DFT results

1. alpha-quartz silicon dioxide, Li interstitial defect, spin magnetic moments of 0 and 1 μB in charge states +1 and 0, respectively: HSE (remark: one charge is never the lowest (negative U); from an extrapolated curve; such barriers missed their lab check, and real ones can be far lower) height of the crossing point above the initial-state minimum in the configuration coordinate diagram, electron capture at q = +1 0.49 eV, Marcus barrier for conduction-band electron capture by the +1 charge state 0.51 eV, Marcus barrier for hole capture in charge state 0 2.00 eV
2. diamond-cubic germanium, Ti substitutional, spin magnetic moments of 0 and 1 μB in charge states 0 and -1, respectively: HISS (remark: such barriers missed their lab check, and real ones can be far lower) height of the crossing point above the initial-state minimum in the configuration coordinate diagram, hole capture at q = -1 0.42 eV, Marcus barrier for hole capture in charge state -1 0.45 eV
3. 4H-SiC (space group P63mc), S on Si's site, on the quasi-cubic site of Si, net spin 0 μB at charge +2 and 1 μB at charge +1: HISS (remark: the same atoms are lower as another defect; from an extrapolated curve; such barriers missed their lab check, and real ones can be far lower) height of the crossing point above the initial-state minimum in the configuration coordinate diagram, electron capture at q = +2 0.01 eV, Marcus barrier for conduction-band electron capture by the +2 charge state 0.00 eV, Marcus barrier for hole capture in charge state +1 0.17 eV
4. wurtzite gallium(III) nitride (space group P6_3mc), substitutional Ir impurity at the Ga site, spin magnetic moments of 2 and 3 μB in charge states 0 and -1, respectively: r²SCAN (remark: such barriers missed their lab check, and real ones can be far lower) height of the crossing point above the initial-state minimum in the configuration coordinate diagram, electron capture at q = 0 0.05 eV, Marcus barrier for conduction-band electron capture by the 0 charge state 0.05 eV, Marcus barrier for hole capture in charge state -1 0.90 eV
5. α-Al2O3 (space group R-3c), Hf on Al's site, net spin 0 μB at charge +1 and 1 μB at charge 0: DD-r²SCAN (remark: from an extrapolated curve; such barriers missed their lab check, and real ones can be far lower) height of the crossing point above the initial-state minimum in the configuration coordinate diagram, electron capture at q = +1 0.31 eV
6. silicon-I, Bi substitutional next to a monovacancy, spin magnetic moments of 1 and 2 μB in charge states 0 and -1, respectively: DD-r²SCAN (remark: the spin is unsure; may be a broken-symmetry spin state; such barriers missed their lab check, and real ones can be far lower) height of the crossing point above the initial-state minimum in the configuration coordinate diagram, electron capture at q = 0 0.33 eV, Marcus barrier for conduction-band electron capture by the 0 charge state 0.14 eV, Marcus barrier for hole capture in charge state -1 1.09 eV
7. monoclinic hafnium dioxide (space group P2_1/c), Ti interstitial defect, spin magnetic moments of 1 and 0 μB in charge states -1 and -2, respectively: HISS (remark: such barriers missed their lab check, and real ones can be far lower) height of the crossing point above the initial-state minimum in the configuration coordinate diagram, electron capture at q = -1 0.10 eV, Marcus barrier for conduction-band electron capture by the -1 charge state 0.09 eV
8. bixbyite In2O3 (space group Ia-3), Be on In's site, on the In site with 6 O neighbours at a mean 2.19 Å, net spin 1 μB at charge 0 and 0 μB at charge -1: r²SCAN (remark: the same atoms are lower as another defect; the host also self-traps holes; from an extrapolated curve; such barriers missed their lab check, and real ones can be far lower) height of the crossing point above the initial-state minimum in the configuration coordinate diagram, hole capture at q = -1 0.00 eV, Marcus barrier for hole capture in charge state -1 0.01 eV
9. beta-gallia (space group C2/m), substitutional Cr impurity at the Ga site, 6-fold O-coordinated Ga site, mean distance 2.00 Å, total magnetic moment 1 μB for q = +2 and 2 μB for q = +1, metastable configuration for q = +2: HISS (remark: may be a broken-symmetry spin state; the carrier changes its orbital on the way; the host also self-traps holes; such barriers missed their lab check, and real ones can be far lower) height of the crossing point above the initial-state minimum in the configuration coordinate diagram, hole capture at q = +1 0.14 eV, Marcus barrier for hole capture in charge state +1 0.13 eV
10. wurtzite aluminum nitride, substitutional Zr impurity at the Al site, spin magnetic moments of 1 and 2 μB in charge states 0 and -1, respectively: HISS (remark: such barriers missed their lab check, and real ones can be far lower) height of the crossing point above the initial-state minimum in the configuration coordinate diagram, electron capture at q = 0 0.00 eV, Marcus barrier for conduction-band electron capture by the 0 charge state 0.00 eV
11. InGaZnO4 (IGZO) (space group P2/m), substitutional Si impurity at the Ga site next to an O vacancy defect, cation-ordered model, O sublattice site surrounded by 2 Ga + 2 Zn at 1.99 Å on average, spin moment 1 μB at charge +2 and 0 μB at charge +1, higher-energy local minimum at charge +2: HISS (remark: one charge is never the lowest (negative U); the pair isn't bound at some charges; such barriers missed their lab check, and real ones can be far lower) height of the crossing point above the initial-state minimum in the configuration coordinate diagram, electron capture at q = +2 0.03 eV, Marcus barrier for conduction-band electron capture by the +2 charge state 0.01 eV, height of the crossing point above the initial-state minimum in the configuration coordinate diagram, hole capture at q = +1 0.16 eV, Marcus barrier for hole capture in charge state +1 0.17 eV
12. monoclinic ZrO2 (space group P21/c), Hg on Zr's site, net spin 1 μB at charge -3 and 0 μB at charge -4: HSE (remark: one charge is never the lowest (negative U); it has rearranged away from the named sites; such barriers missed their lab check, and real ones can be far lower) height of the crossing point above the initial-state minimum in the configuration coordinate diagram, electron capture at q = -3 0.00 eV, Marcus barrier for conduction-band electron capture by the -3 charge state 0.00 eV
13. beta-silicon nitride, substitutional B impurity at the Si site next to a H interstitial defect, spin-polarized, total moment 0 μB at charge state 0 and 1 μB at charge state -1, not the lowest-energy structure but a metastable one at charge state 0: HISS (remark: a lower electronic state was found; one charge is never the lowest (negative U); the carrier changes its orbital on the way; one vibration describes it poorly; from an extrapolated curve; such barriers missed their lab check, and real ones can be far lower) height of the crossing point above the initial-state minimum in the configuration coordinate diagram, electron capture at q = 0 0.39 eV
14. wurtzite zinc(II) oxide, N interstitial defect, spin magnetic moments of 0 and 1 μB in charge states +3 and +2, respectively: DD-r²SCAN (remark: the same atoms are lower as another defect; one charge is never the lowest (negative U); from an extrapolated curve; such barriers missed their lab check, and real ones can be far lower) height of the crossing point above the initial-state minimum in the configuration coordinate diagram, electron capture at q = +3 0.10 eV
15. hexagonal lanthanum(III) oxide (space group P-3m1), La vacancy defect, spin-polarized, total moment 0 μB at charge state -1 and 1 μB at charge state -2, not the lowest-energy structure but a metastable one at charge state -2: HISS (remark: a lower electronic state was found; one charge is never the lowest (negative U); the carrier changes its orbital on the way; one vibration describes it poorly; from an extrapolated curve; such barriers missed their lab check, and real ones can be far lower) height of the crossing point above the initial-state minimum in the configuration coordinate diagram, electron capture at q = -1 0.07 eV
16. zinc blende SiGe, substitutional Pd impurity at the Si site, alloy with ordered site occupancy, spin-only moment 1 μ_B at charge state +1, 0 μ_B at charge state 0: r²SCAN (remark: the same atoms are lower as another defect; the spin is unsure; from an extrapolated curve; such barriers missed their lab check, and real ones can be far lower) height of the crossing point above the initial-state minimum in the configuration coordinate diagram, hole capture at q = 0 0.01 eV